Calculated properties

vdW-DF2 run on titanium vanadium boride (Ti3VB4) [#6] finished: density of states within about 0.2 eV of the Fermi level = 0.523 states/eV per atom
PBE run on copper bismuth oxide (CuBiO3) [#167] (remark: doubtful) finished: density of states within about 0.2 eV of the Fermi level = 0.444 states/eV per atom
PW91 run on manganese platinum nickel antimonide (Mn3PtNi2Sb3) [#156] finished: density of states within about 0.2 eV of the Fermi level = 0.249 states/eV per atom, spin polarisation near the Fermi level = 86.79 %, largest spin moment on one atom = 4.083 μB
PBEsol run on VNbCN [#156], +3% biaxial strain in (0001), no Poisson relaxation finished: density of states within about 0.2 eV of the Fermi level = 0.595 states/eV per atom, mean Fermi velocity = 3.370 10⁵ m/s, energy relative to the unstrained cell = 38.62 meV/atom, mean in-plane stress, positive in tension = 20.16 GPa
PBEsol run on niobium tantalum carbide (NbTa2C3) [#189], P = 10 GPa finished: density of states within about 0.2 eV of the Fermi level = 0.778 states/eV per atom
PBE run on Pt2AuAg [P2/m], +0.75% biaxial strain in the (001) plane finished: density of states within about 0.2 eV of the Fermi level = 0.543 states/eV per atom, energy relative to the unstrained cell = 1.805 meV/atom, mean in-plane stress, positive in tension = 2.230 GPa
PBE run on titanium niobium germanide (TiNbGe2) [#65], -1.5% (001) biaxial strain finished: density of states within about 0.2 eV of the Fermi level = 0.553 states/eV per atom, mean Fermi velocity = 4.145 10⁵ m/s, energy relative to the unstrained cell = 3.902 meV/atom, mean in-plane stress, positive in tension = -2.566 GPa
revPBE run on CoFe3 [P4/mmm] finished: density of states within about 0.2 eV of the Fermi level = 0.509 states/eV per atom, mean Fermi velocity = 3.790 10⁵ m/s, spin polarisation near the Fermi level = -16.80 %, largest spin moment on one atom = 2.612 μB
LDA run on Mn-Fe-Co-Pd compound MnFeCo3Pd3 [#47], strained +4.5% in shear between [100] and [001] finished: density of states within about 0.2 eV of the Fermi level = 1.274 states/eV per atom, spin polarisation near the Fermi level = -3.02 %, largest spin moment on one atom = 2.847 μB, energy relative to the unstrained cell = 10.68 meV/atom, shear stress = 6.348 GPa
PBE run on ordered InP0.5Sb0.5 [#160], P = 2 GPa (remark: doubtful) finished: density of states within about 0.2 eV of the Fermi level = 0.036 states/eV per atom
PBEsol run on manganese molybdenum sulfide (MnMoS3) [#11] (remark: not the ground state) finished: density of states within about 0.2 eV of the Fermi level = 0.393 states/eV per atom, spin polarisation near the Fermi level = 21.63 %, largest spin moment on one atom = 1.786 μB
revPBE run on Ca-Y compound CaY [#221] finished: density of states within about 0.2 eV of the Fermi level = 1.670 states/eV per atom, mean Fermi velocity = 2.330 10⁵ m/s
PBEsol run on tantalum titanium carbide (TaTiC2) [#123], +1.6% strain applied along the [100] axis finished: density of states within about 0.2 eV of the Fermi level = 0.298 states/eV per atom, mean Fermi velocity = 6.946 10⁵ m/s, energy relative to the unstrained cell = 3.940 meV/atom, uniaxial stress, positive in tension = 7.852 GPa
LDA run on HfZrSiGe [#6], -1% (001) biaxial strain finished: density of states within about 0.2 eV of the Fermi level = 0.310 states/eV per atom
r2SCAN+rVV10 run on TiPd2Te4Se2 [P3m1] finished: density of states within about 0.2 eV of the Fermi level = 0.477 states/eV per atom
PBEsol run on rhenium molybdenum oxide (ReMoO6) [#99] finished: density of states within about 0.2 eV of the Fermi level = 0.165 states/eV per atom, shear modulus (Hill average) = 104.1 GPa, Young's modulus (Hill average) = 269.6 GPa, elastic constant C11 = 365.4 GPa, elastic constant C12 = 233.6 GPa, elastic constant C13 = 114.3 GPa
optB86b-vdW run on 3C-BaRuO3, P = 2 GPa finished: density of states within about 0.2 eV of the Fermi level = 0.680 states/eV per atom, spin polarisation near the Fermi level = 1.89 %, largest spin moment on one atom = 0.795 μB
PBEsol run on Ce2TeS [P4/mmm], -1% biaxial strain in the (100) plane (remark: doubtful) finished: density of states within about 0.2 eV of the Fermi level = 3.109 states/eV per atom, spin polarisation near the Fermi level = 60.56 %
r²SCAN run on TiW3 [C2/m], -2% uniaxial strain along [010] finished: density of states within about 0.2 eV of the Fermi level = 0.663 states/eV per atom, energy relative to the unstrained cell = 5.286 meV/atom, uniaxial stress, positive in tension = -5.440 GPa
PBEsol run on potassium cerium cobalt oxide (KCeCo2O6) [#123] finished: density of states within about 0.2 eV of the Fermi level = 0.463 states/eV per atom, spin polarisation near the Fermi level = -51.21 %, largest spin moment on one atom = 1.331 μB
PBE run on manganese cobalt boride (MnCoB2) [#31] finished: density of states within about 0.2 eV of the Fermi level = 0.507 states/eV per atom, spin polarisation near the Fermi level = -46.09 %, largest spin moment on one atom = 1.774 μB
PBEsol run on PbHg3SeTe3 [#123] (remark: doubtful) finished: density of states within about 0.2 eV of the Fermi level = 0.478 states/eV per atom
PBE run on platinum iridium silicide (PtIrSi) [#216] finished: density of states within about 0.2 eV of the Fermi level = 0.691 states/eV per atom, mean Fermi velocity = 3.587 10⁵ m/s
LDA run on Mn6PbGeC2 [P4/mmm] (remark: doubtful: the average over energy may be far from the value at the Fermi level itself, and can even change the other way) finished: density of states within about 0.2 eV of the Fermi level = 0.848 states/eV per atom, spin polarisation near the Fermi level = -44.58 %